Calculated properties

Crystal, Space group, Method, Electron effective mass [m_0]
Cl6InNaTl2, "P21/c, no. 14", r2SCAN+rVV10, 0.94
ordered Sr0.5Ca1.5Ge, "Pmc21, no. 26", DFT-r2SCAN, 0.29
Cl6MnPbTl2, "P-1, no. 2", r2SCAN+U+rVV10, 0.92
Hf2N2O, "P1, no. 1", DFT-r2SCAN, 0.71
CdCl6RbV, "C2, no. 5", r2SCAN+U+rVV10, 21.00
As6H4Mg7O24, "P-1, no. 2", DFT-r2SCAN, 0.46
F8Fr3Te, "I-42m, no. 121", DFT-r2SCAN, 11.00
BrO3ScSe, "Pnma, no. 62", DFT-r2SCAN, 2.40
Ba2F10Zn3, "C2/m, no. 12", DFT-r2SCAN, 0.53
Ba3O9Pu2Zn, "P-3m1, no. 164", DFT-r2SCAN, 30.00
Ba2RhH5, I4mm, DFT-r2SCAN, 0.99
F4LiTlZn, "P21/m, no. 11", DFT-r2SCAN, 0.70